CH3 adsorbate on Ru(0001) predosed with 1.3 cod per square nanometre (1.59 nm² cell, cod: 1,5-cyclooctadiene) was studied in r²SCAN+rVV10//rev-vdW-DF2 (remark: the same calculation in rev-vdW-DF2 missed its lab check on clean surfaces), where its adsorption energy E_ads (negative = bound) equals -2.15 eV.
Within rev-vdW-DF2, SiCl2F2 on (010)-oriented NiSi with a mixed Ni/Si terminating layer (crystal axes chosen so that b < a < c) (remark: this method missed its lab check) is found to have an adsorption energy E_ads (negative = bound) of -0.32 eV and a formation energy referenced to gas-phase HF, SiH4, HCl and H2 of -4.45 eV.
Within r²SCAN+rVV10, GaMe3 adsorbed on α-quartz SiO2(10-10) with 7.6 vicinal silanols per nm² (coverage 0.76 per nm², intact) (remark: this method missed its lab check) is found to have an adsorption energy (negative if bound) of -0.77 eV.
Within RPBE//rev-vdW-DF2, CH3 adsorbed on Si-terminated MnP-type RhSi(011) (axes b < a < c) precovered with 8.8 Cl per nm² (1.58 nm² cell) (remark: the same calculation in rev-vdW-DF2 missed its lab check on clean surfaces) is found to have an adsorption energy E_ads (negative = bound) of -1.08 eV and a ΔΔE_ads vs. clean surface (positive = weaker binding) of 1.17 eV.